Simulation summary

Ge₂Si (space group I4/mcm, tetragonal) was studied in SG4, where its near-Fermi-level density of states (DOS, window half-width ≈ 0.2 eV) equals 0.404 states/eV per atom.
Ga4TaNb3O16 (space group C2) (-1.2% uniaxial strain along [001]) was studied in PBEsol, where its strain energy E_s equals 1.348 meV per atom and its uniaxial stress (tension positive) equals -3.096 GPa.
Within PBEsol, Ga₂Au₂La₃ (space group C2/m, monoclinic) is found to have a formation energy per atom of -0.67 eV/atom.
Within BLYP, Ag8Al (space group I4/mmm) (remark: doubtful) is found to have a near-Fermi-level density of states (DOS, window half-width ≈ 0.2 eV) of 0.307 states/eV per atom.
Within rev-vdW-DF2, Ta2N (space group P-31m) (+2.4% uniaxial strain along [1-100], other dimensions held) is found to have a near-Fermi-level density of states (DOS, window half-width ≈ 0.2 eV) of 0.368 states/eV per atom.
NiCo₃Rh₈Mo₄ (space group Cm, monoclinic) (+1% equibiaxial strain in (010)) was studied in PBEsol, where its computed band gap equals 0.00 eV.
Within r2SCAN, AlAg₂ (space group Pmmn, orthorhombic) (-1% equibiaxial strain in (001)) is found to have a volume per atom of 16.5 Å^3/atom.
Within PBEsol, GeC (space group P3m1, trigonal) (remark: doubtful: the result may have an error that comes from the set-up or the analysis) is found to have a conduction-band effective mass of 0.48 m_e.
Within r2SCAN+rVV10, NiPt5Zn4 (space group P4/mmm) is found to have a formation energy per atom of -0.51 eV/atom.
Within mBEEF, VSiSe (space group P4/nmm) is found to have a computed band gap of 0.00 eV.
Within HSE06+D3, skippenite (Bi₂Se₂Te) (uniaxially strained by +3.6% along [0001], zero transverse strain) is found to have a threshold energy for strong absorption (10 per micrometer) of 1.891 eV, a reflectance (589 nm) of 51.84 %, a refractive index at 589 nm of 5.799, an optical constant k at λ = 589 nm of 1.392, a refractive index at 193 nm of 0.919 and an optical constant k at λ = 193 nm of 1.584.
Ta3NbW2Ru2 (space group Pmm2) was studied in MACE-MPA-0 (machine-learned potential), where its formation energy per atom equals -0.27 eV/atom.
GaBa₂Se₄ (space group P2₁/c, monoclinic) was studied in PBEsol, where its formation energy per atom equals -1.45 eV/atom.
Within evGW0@r2SCAN, BeZn5S4Te2 (space group R3) is found to have a computed band gap of 2.60 eV.
Within r2SCAN, ZnGa₂Ni₆ (space group C2/m, monoclinic) is found to have a near-Fermi-level density of states (DOS, window half-width ≈ 0.2 eV) of 0.860 states/eV per atom.
Mn₂Li₁₄O₉ (space group P3̄, trigonal) was studied in HISS, where its net magnetic moment μ equals 0.40 μB per atom.